Calculated properties

With r2SCAN, we obtain for CaNiCuZn (R3m, No. 160) a reflectance at 450 nm of 54 %, a reflectance at 550 nm of 60 %, a reflectance at 633 nm of 62 % and a reflectance at 650 nm of 62 %.

With r2SCAN, we obtain for Sr2MgRh4Bi3 (P-4m2, No. 115) a reflectance at 450 nm of 48 %, a reflectance at 550 nm of 54 %, a reflectance at 633 nm of 56 % and a reflectance at 650 nm of 55 %.

With r2SCAN, we obtain for Sc4AlSnN (Cmcm, No. 63) a reflectance at 450 nm of 44 %, a reflectance at 550 nm of 45 %, a reflectance at 633 nm of 46 % and a reflectance at 650 nm of 47 %.

Calculations on Zr4Al3 (P6/mmm, No. 191) with r2SCAN yield a reflectance at 450 nm of 56 %, a reflectance at 550 nm of 61 %, a reflectance at 633 nm of 61 % and a reflectance at 650 nm of 61 %.

With r2SCAN, we obtain for Sr2Rh5Zn5 (Pmmm, No. 47) a reflectance at 450 nm of 54 %, a reflectance at 550 nm of 61 %, a reflectance at 633 nm of 63 % and a reflectance at 650 nm of 63 %.

Calculations on HfAgZn (P4/nmm, No. 129) with r2SCAN yield a reflectance at 450 nm of 63 %, a reflectance at 550 nm of 60 %, a reflectance at 633 nm of 56 % and a reflectance at 650 nm of 57 %.

With r2SCAN, we obtain for NdIr2 (Fd-3m, No. 227) a reflectance at 450 nm of 60 %, a reflectance at 550 nm of 65 %, a reflectance at 633 nm of 69 % and a reflectance at 650 nm of 69 %.

With r2SCAN, we obtain for Mo3S4 (R-3, No. 148) a reflectance at 450 nm of 41 %, a reflectance at 550 nm of 41 %, a reflectance at 633 nm of 41 % and a reflectance at 650 nm of 41 %.

Calculations on Sc2InS (R-3m, No. 166) with r2SCAN yield a reflectance at 450 nm of 44 %, a reflectance at 550 nm of 56 %, a reflectance at 633 nm of 59 % and a reflectance at 650 nm of 58 %.

With r2SCAN, we obtain for LaRh3Ga2 (P6/mmm) a reflectance at 450 nm of 45 %, a reflectance at 550 nm of 64 %, a reflectance at 633 nm of 59 % and a reflectance at 650 nm of 59 %.

With r2SCAN, we obtain for Nb5Mo4Zn (P4/mmm, No. 123) a reflectance at 450 nm of 56 %, a reflectance at 550 nm of 59 %, a reflectance at 633 nm of 63 % and a reflectance at 650 nm of 63 %.

Calculations on TiPdAuAl (F-43m) with r2SCAN yield a reflectance at 450 nm of 41 %, a reflectance at 550 nm of 41 %, a reflectance at 633 nm of 41 % and a reflectance at 650 nm of 41 %.

Calculations on SrCuIn (C2/m, No. 12) with r2SCAN yield a reflectance at 450 nm of 52 %, a reflectance at 550 nm of 55 %, a reflectance at 633 nm of 66 % and a reflectance at 650 nm of 67 %.

With r2SCAN, we obtain for Zr2NH2 (P-3m1, No. 164) a reflectance at 450 nm of 52 %, a reflectance at 550 nm of 57 %, a reflectance at 633 nm of 67 % and a reflectance at 650 nm of 69 %.

Calculations on Ba2Au6SnSi (R-3m) with r2SCAN yield a reflectance at 450 nm of 52 %, a reflectance at 550 nm of 58 %, a reflectance at 633 nm of 59 % and a reflectance at 650 nm of 59 %.

With r2SCAN+rVV10, we obtain for LaGaSb2 (P6/mmm, No. 191) a reflectance at 450 nm of 44 %, a reflectance at 550 nm of 53 %, a reflectance at 633 nm of 53 % and a reflectance at 650 nm of 54 %.